DFT results

1. RbYSeS in P6_3mc: r2SCAN+rVV10 average electron effective mass 0.58 m0